{"formula": "Si: the Si(001) surface with 1 B and 2 Ga added, structure 187787", "xc": "PBEsol", "energy difference ΔE with respect to the starting configuration [eV]": -2.89}